DFT results

formula & case & functional & remark & trap energy E$_{T}$ − E$_{V}$ for the 0/-1 transition, with respect to the Si$_{0.75}$Ge$_{0.25}$ valence band [eV] \\
\hline
SiO$_{2}$ on strained Si$_{0.75}$Ge$_{0.25}$(001), lattice-matched in-plane to Si & Si dangling bond (backed by two Si and one Ge, a model of the Pb1 centre) with B in place of the Si near the interface, located in Si$_{0.75}$Ge$_{0.25}$, interface 1 at a distance of 1.0 Å & HISS & one site in one model; one charge is only metastable; the same calculation in HSE06 missed its lab check & 1.20 \\